- Ru(CO)2(OH2) + CO dissociation channel of the isolated Ru(CO)3(OH2) molecule: CCSD(T)//ωB97X-D3(BJ) (remark: not checked against measurements; some of this molecule's thresholds have a large triples correction) bond dissociation energy at 0 K 1.47 eV
- bare Ir(111), C atom (in C5H5Mg; bonded to H, 2 C and Mg; one of 5 alike) of reacted MgCp2 (split into C5H5Mg (on Ir) and C5H5 (on Ir)), coverage 0.98 per nm²: r2SCAN+rVV10 (remark: other products may be lower) C–H bond length 1.08 Å, C–C bond length 1.42 Å, C–Mg bond length 2.33 Å, height z (z = 0 at the top heavy atom of the adsorbate-free surface) 4.3 Å
- amorphous InGaZnO4 with 6.9 OH per nm², surface O atom (bonded to Ga, and to Hf of the adsorbate; 0.3 Å below the adsorbate-free surface's top heavy atom) beside the adsorbed product of the step O-H* + O-Hf(NEtMe)3* → (O)2Hf(NEtMe)2* + HNEtMe (earlier: Hf(NEtMe)4 binds at O-H and loses NEtMe as HNEtMe), coverage 0.86 per nm²: PBEsol ΔSCF on r2SCAN+rVV10 geometries (remark: its lab check passed, but had no case like this; one small patch, and a learned potential made the glass; the surface is metastable, as it has a lower form; the product may have lower forms) O 1s binding energy (referenced to the vacuum level of the adsorbate-free surface, calibrated to one measured line) 534.57 eV, ΔBE(O 1s) vs. the substrate peak -0.07 eV
- amorphous SiO2 with 4.1 Si-CH3 per nm², one impact of a neutral 15 eV Ar atom, incident along the normal, aimed at a point 0.1 Å from the middle of the widest gap between the top atoms, on a line that passes 1.83 Å from O 1.7 Å below the top and 1.53 Å from O 2.5 Å below the top, slab at 0 K, depths below the host's highest atom, negative above it: r2SCAN molecular dynamics (remark: one trajectory, not a mean; a learned potential made the glass) projectile dNN (t = 1.3 fs) 3.36 Å, projectile dNN (t = 8.8 fs) 2.95 Å, projectile dNN (t = 16.3 fs) 2.64 Å, projectile dNN (t = 23.8 fs) 2.44 Å, projectile dNN (t = 32.8 fs) 2.16 Å, projectile dNN (t = 41.8 fs) 2.14 Å
- rutile germanium dioxide [P42/mnm, No. 136], Tc at the Ge position (TcGe), net spin 1 μB at charge +2 and 2 μB at charge +1: DFT-r2SCAN (remark: such values missed their lab check) FWHM at 0 K of the luminescence from electron capture by a centre of charge +2 0.56 eV
- BN [F-43m], C on B's site next to Si on B's site, in its lowest form at each charge: DFT-r2SCAN (remark: the pair may not be bound; not checked against measurements) relaxation volume at charge +2, Fermi level at the top of the valence band 6.2 Å³, defect relaxation volume in charge state +2 at EF = E_CBM 7.3 Å³, min. slope of formation energy vs. (001) biaxial tensile strain across orientational variants of the defect, q = +2, EF = VBM -248 meV/%, maximum dE_f/dε over defect orientations for biaxial tensile strain in the (001) plane, q = +2, EF at the VBM -233 meV/%, strain derivative of the defect formation energy for uniaxial stress along [110] (tensile strain positive), charge state +2, EF at the VBM, minimum over defect orientations -127 meV/%, maximum strain derivative of the defect formation energy over orientations, uniaxial tension along [110], charge state +2, Fermi level at the VBM -114 meV/%
- Si(111), with one H on each top Si atom, then modified (added HF: 3.5 per nm²), recoil ejection of F from the surface, kick along the outward normal to the F atom, which has 1 F-Si bond to the surface and lies 0.28 Å below the highest atom, 1.15 nm² cell at 0 K: r2SCAN molecular dynamics (remark: not checked against measurements) outward E_kin of F3Si after escape (estimate for 5.406 eV recoil) 0.38 eV, outward E_kin of F3Si after escape (estimate for 6.801 eV recoil) 0.59 eV, outward E_kin of F3Si after escape (estimate for 9.191 eV recoil) 1.01 eV, outward E_kin of F3Si after escape (estimate for 9.76 eV recoil) 1.15 eV
- antiferrodistortive strontium titanate, Re at the Ti position (ReTi), charge +2, spin 1/2, about C1 symmetry, nucleus: Re with 6 O at 1.84 to 1.96 Å, part of the defect and with the most spin: PBEsol on HSE06 geometries (remark: transition-metal guests' couplings missed their lab check; some of the distortion may be the host's own; the orbital term is left out, and may be large) anisotropic ¹⁸⁷Re hyperfine constant b (A∥ = a + 2b) -174 MHz
- N vacancy close to the GaN(0001)/Al2SiO5 interface, 6.1 Å into the GaN from interface 2, the N face, (000-1), of GaN against Al2SiO5, at a site bonded to 4 Ga: TASK (remark: one site in one model; not converged with the cell's size; an unsure charge correction; the same calculation in HSE06 missed its lab check) energy of the +3/+1 transition level relative to the valence-band edge of GaN 0.37 eV
- Ga vacancy containing 3 extra H near the interface of an amorphous SiO2 film on amorphous InGaZnO4, 2.6 Å into the amorphous InGaZnO4 from interface 1: DFT-HSE06 (remark: one site in one model; the defect moves or rebonds away from this site; includes a wider rearrangement of the stack; an unsure charge correction; the passivant doesn't stay bonded at the defect; not checked against measurements) binding energy of 3 H relative to free atoms (positive = bound), with the Fermi level at the valence band maximum of amorphous InGaZnO4 15.63 eV
- clean bixbyite-type In2O3(111), etch step *OH + *OH → *O + H2O(g) (H2O forming from OH and a neighbouring OH; once the site has reacted with 2 HBr), 1.78 nm² cell: HSE06-D3(BJ)//r2SCAN+rVV10 (remark: the initial surface may have a lower form) theoretical initial thin-slab band gap including surface states 2.40 eV, slab HOMO energy vs. vacuum before the reaction step -7.18 eV, energy of the lowest unoccupied state of the initial slab, referenced to vacuum -4.78 eV
- β-Si3N4(0001) with 6.0 × 10¹⁴ OH/cm² and 6.0 × 10¹⁴ NH/cm², etch step (*N)SiF3 + HF(g) → *NH + SiF4(g) (HF breaking the last Si-N back bond, with a neighbouring group of the surface as the proton's relay; once the site has reacted with 2 HF), 1.50 nm² cell: r2SCAN+rVV10 (remark: the surface is metastable, as it has a lower form) O–H distance of the newly created bond at the product geometry 0.96 Å, N–H distance of the newly created bond at the product geometry 1.01 Å
- tantalum nitride [P-6m2, No. 187], one Br atom captured by the N monovacancy, Br next to 6 Ta and 8 N, including the vacancy's formation, Br taken from HBr with release of H2, removed N referred to the pure element: PBEsol on rescaled r2SCAN geometries (remark: not checked against measurements) E_sol (no ZPE) 8.43 eV, ΔE_sol (with r2SCAN ZPE correction) 8.47 eV
- reaction Zr(CH3O)(MeCp)2(CH3)* → Zr(cyclo[C(CH2)CHCHCHCH])(CH3O)(MeCp)(CH3)* + H* on Si-terminated ZrSi2(021) (axes c < a < b): harmonic transition-state theory on RPBE//rev-vdW-DF2 base-10 logarithm of the forward reaction rate constant in s⁻¹ at 200 °C -4.1, base-10 logarithm of the forward reaction rate constant in s⁻¹ at 300 °C -1.2, base-10 logarithm of the forward reaction rate constant in s⁻¹ at 400 °C 0.9, base-10 logarithm of the per-site reverse rate constant in s⁻¹ at 300 °C and unit coverages -3.8, log10 of the reaction probability per gas-surface collision at 300 °C -21.8
- Y/Ta co-substituted HfO2 (monoclinic, P21/c) with cation fractions of 6.25% and 6.25%, respectively, clamped to the polar phase's (001) plane at -2% biaxial strain, in its own lowest orientation, one quasi-random Hf28Y2Ta2O64 cell: HSE06 on r2SCAN+rVV10 geometries (remark: not checked against measurements) film energy relative to the polar orthorhombic phase (Pca2_1) film -48.7 meV per formula unit
- W replacing Al at the Σ3 (112) symmetric tilt boundary about [1-10] in Cu3Au-type Al3Sc, substituting on the most compressed Al site, one solute atom per 1.64 nm²: DFT-r2SCAN (remark: not checked against measurements) energy of the segregated solute minus that of the solute on a substitutional site in bulk Al3Sc -0.07 eV
- N at the Σ9 (114)[1-10] symmetric tilt grain boundary in fcc Rh, interstitial, 0.82 solute atoms per nm²: PBEsol + Landauer transport (remark: the same calculation in r2SCAN missed its lab check on pure metals' clean boundaries; may not be converged) solute-induced increase in specific grain boundary resistance 0.050 fΩ m², specific resistance (resistance × area) 0.469 fΩ m², mean reflection coefficient for electrons 52.5 %, Landauer conductance divided by cross-sectional area 1.119 ×10¹⁵ S/m²
- amorphous oxide with a metal composition of In:Ga:Zn = 1:2:1, In atom (with a share of the trapped electrons; neighbours O at 2.04, 2.17 and 2.20 Å; nearest metal Ga at 2.85 Å; 1.79 Å from the defect) at an O vacancy (charge 0; the missing O was bonded to 1 In, 1 Ga and 1 Zn; nearest metals Ga at 1.7 Å, In at 1.8 Å, Zn at 1.9 Å, Ga at 3.7 Å and In at 4.0 Å): HSE06 on r2SCAN geometries (remark: such values missed their lab check, which had only other elements; a learned potential made the glass; the sign means little, as η is near 1) quadrupole coupling constant C_Q of ¹¹⁵In -357 MHz, ηQ 0.87
- HfO2 [Pca21], Si on Hf's site next to a vacancy of O, charge +1, spin 1/2, on the O site with 4 Hf at a mean 2.18 Å, about C1 symmetry, nucleus: Si with 5 O at 1.74 to 1.86 Å, part of the defect, 3.77 Å from the atom with the most spin: DFT-HSE06 (remark: the electron may be partly the host's own; the isotropic part lacks core polarization) smallest-magnitude principal value of the ²⁹Si hyperfine tensor -6.43 MHz, ²⁹Si principal hyperfine coupling constant (intermediate in magnitude) -6.50 MHz, ²⁹Si principal hyperfine coupling constant of largest magnitude -7.62 MHz
- 2H-aluminum nitride, N vacancy next to S at the N position (VN–SN), charge -1, spin 1/2, about C1 symmetry, nucleus: Al with 3 N at 1.93 to 1.95 Å, 2.91 Å from the atom with the most spin: r2SCAN on HSE06 geometries (remark: the isotropic part lacks core polarization) a_iso(²⁷Al) 190 MHz, ²⁷Al anisotropic hyperfine constant b (A∥ = a + 2b) 15.1 MHz
- near-interfacial O_i defect in a heterostructure of a-Al2O3 on bixbyite In2O3(001), 2.7 Å into the amorphous Al2O3 from interface 2, bonded to 1 Al + 1 In + 1 O at charge +2, bonded to 3 Al at charge -2: TASK (remark: one site in one model; shallow levels aren't counted; the defect moves or rebonds away from this site; its depth differs with its charge) stable charge state with the Fermi level at the valence band maximum of bixbyite In2O3 2 e, charge state of lowest formation energy with EF at the CBM of In2O3 in the bixbyite structure -2 e
- bare Pd(111), ordered monolayer of the phosphonic acid C12H27O3P (R-PO(OH)2 → RPO3H* + ½ H2, R = dodecyl), 4.36 molecules per nm², 2 per cell: r2SCAN+rVV10 on rev-vdW-DF2 geometries (remark: not checked against measurements; r2SCAN+rVV10's magnetism here may be an artefact; without spin, though the layer may be magnetic) reaction energy per molecule relative to the uncoated surface and gas-phase molecules (negative = favorable) -2.14 eV
- amorphous In-Ga-Zn oxide (In:Ga:Zn = 2:1:1), O atom (bonded to 2 In, 1 Ga and 1 Zn; 3.98 Å from the defect) at interstitial H (charge +1; as a hydroxyl; nearest metals Zn at 2.5 Å, In at 2.6 Å, Zn at 2.7 Å, Ga at 2.9 Å and Zn at 2.9 Å): DFT-r2SCAN (remark: not checked against measurements; a learned potential made the glass; includes a lasting rearrangement of the glass; without the cell's charged background, about 0.2 eV higher per unit of positive charge; with the core hole its sign may differ) initial-state chemical shift of the O 1s binding energy from its mean in the defect-free film 0.20 eV, initial-state O 1s core-level binding energy shift relative to the same atom in the defect-free structure 0.12 eV
- amorphous oxide with a metal composition of In:Ga:Zn = 1:4:1, O atom (bonded to 3 Ga and 1 Zn; 2.84 Å from the defect) at an O vacancy holding one H (charge +1; as H on metal; the missing O was bonded to 2 Ga; nearest metals Ga at 1.8 Å, Ga at 2.4 Å, Zn at 2.7 Å, Ga at 2.9 Å and Zn at 3.0 Å): HSE06 on r2SCAN geometries (remark: such values missed their lab check; a learned potential made the glass) ¹⁷O C_Q 2.39 MHz